Simulation summary

amorphous InGaZnO_x (In/Ga/Zn molar ratio 5/1/3), Zn atom (with a share of the trapped electrons; neighbours O at 1.88, 1.92, 1.98 and 2.06 Å; nearest metal In at 2.99 Å; 2.23 Å from the defect) at an O vacancy (charge 0; the missing O was bonded to 3 In and 1 Zn; nearest metals In at 1.7 Å, In at 1.9 Å, Zn at 2.2 Å, In at 2.7 Å and In at 3.5 Å); r²SCAN (remark: not checked against measurements; a learned potential made the glass; with the core hole its sign may differ); initial-state contribution to the Zn 1s binding energy shift from the average over Zn atoms in the defect-free film 0.22 eV; Zn 1s binding energy shift without final-state effects, relative to the same atom in the absence of the defect 0.33 eV
the first transition state in the aqueous oxidation of the Si-H bond of Si(SiH3)(CH3)(OH)-H (a cluster model of silicon with carbon) by peracetic acid, 3 further explicit waters, etchant at 1 mol/L, multistep oxidation; at this point: Si-O forms; B3LYP-D4/C-PCM; r(Si–H_leaving) 1.514 Å; imag. freq. (abs. value) 71 cm-1; length of the forming Si–O bond 2.425 Å; angle between the forming bond and the leaving-group bond 170 degrees
am-Ga2O3, Ga atom (bonded to 5 O; 3.86 Å from the defect) at an O vacancy (charge 0; the missing O was bonded to 3 Ga; nearest metals Ga at 1.6 Å, Ga at 1.6 Å, Ga at 3.0 Å, Ga at 3.1 Å and Ga at 3.8 Å); HSE06 on r2SCAN geometries (remark: such values missed their lab check; a learned potential made the glass); nuclear quadrupole coupling constant C_Q of ⁷¹Ga 10.5 MHz
electron-induced dipolar dissociation of gaseous NbCl4 into Cl⁻ and NbCl3⁺; CCSD(T)//ωB97X-D3(BJ) (remark: not checked against measurements); 0 K thermochemical threshold energy 8.55 eV
overall reaction Mo(CH2CHCHCH2)3(g) + 6 HCHO(g) → Mo(s) + 6 C2H2(g) + 6 CO(g) + 9 H2(g); ωB97M(2) with measured sublimation enthalpies (remark: the same calculation in ωB97M-V missed its lab check); ΔH_rxn(298 K) 11.20 eV
bare Ru(10-10), HfCl4 adsorbed, 0.92 nm² cell; transition-state theory on optB88-vdW//r2SCAN+rVV10 (remark: not checked against measurements; its electronic state is in doubt; r2SCAN+rVV10's magnetism here may be an artefact); molecular desorption activation energy from the local Arrhenius slope at 250 °C 3.75 eV; log10 of the rate constant for non-dissociative desorption in s⁻¹ at 150 °C -27.2; log10 of the rate constant for non-dissociative desorption in s⁻¹ at 250 °C -18.6; log10 of the rate constant for non-dissociative desorption in s⁻¹ at 350 °C -12.8; log10 of the rate constant for non-dissociative desorption in s⁻¹ at 450 °C -8.6
gaseous SnMe2F2, name: difluorodimethyltin; ωB97M-V//ωB97X-D3(BJ); proportion of Sn 5p character in the extra electron's orbital in the optimised anion structure 43 %; proportion of Sn 5s character in the extra electron's orbital in the optimised anion structure 24 %; proportion of F 2p character in the extra electron's orbital in the optimised anion structure 15 %; proportion of C 2p character in the extra electron's orbital in the optimised anion structure 8 %; fraction of the relaxed anion's excess-electron orbital outside the occupied free-atom shells 4 %; root-mean-square radius of the excess electron's orbital at the optimized anion geometry 1.9 Å
aqueous Si-Ge scission with HF2⁻ as the etching species (SiH(GeH3)2-GeH3 cluster for SiGe), 3 additional explicit water molecules, 1 M etchant, associative mechanism; ωB97M-V/C-PCM//B3LYP-D4 (remark: this method missed its lab check); fourth transition-state free energy with respect to infinitely separated reactants (2 hydrogen transfers, 25 °C) 97.2 kJ/mol; ΔGPC relative to isolated reactants (T = 25 °C) -35.7 kJ/mol
Ir(111), with a quarter layer of O in fcc hollows (2×2), Cl atom (bonded to Al; one of 2 alike) of intact adsorbed AlCl3, coverage 0.98 per nm²; r2SCAN ΔSCF on r2SCAN+rVV10 geometries (remark: not checked against measurements); Cl 2p3/2 CLS vs. Al-bonded Cl in gas-phase AlCl3 (WF of the adsorbate-free surface added) -2.47 eV; Cl 2p3/2 initial-state shift vs. Al-bound Cl in AlCl3(g), adsorbate-free surface work function added -0.80 eV; core-hole screening part of the Cl 2p3/2 CLS relative to Cl bonded to Al in an isolated AlCl3 molecule, with the pre-adsorption surface work function added to the binding energy -1.67 eV
gas-phase dissociative ionization e⁻ + InCl3(NCMe) → InCl2(NCMe) + Cl⁺ + 2 e⁻, NCMe: acetonitrile; r2SCAN-D4//ωB97X-D3(BJ) (remark: not checked against measurements); 0 K thermochemical threshold energy 16.94 eV
Ni(CH3C(O)CHC(CH2)O)(acac) adsorbed on Ni(111), acac: acetylacetonate; rev-vdW-DF2 (remark: this method missed its lab check); E_f (vs. Ni(s), CH4(g), H2O(g), H2(g)) 9.21 eV
perovskite SrTiO3 with 5 Sn for Ti in 8 formula units, one quasi-random cell, stress-free, space group P1, pseudocubic axes a ≤ b ≤ c, single domain at 0 K and fixed strain; r2SCAN+rVV10 with PBEsol's Born charges and ε∞ (remark: this method missed its lab check; the cell is polar, so this may be a frozen ferroelectric's response; its symmetry isn't settled; omits the quantum motion that keeps real SrTiO3 non-polar); minimum principal static relative permittivity 25.1; middle eigenvalue of the static dielectric tensor 34.9; largest eigenvalue of the static dielectric tensor 37.9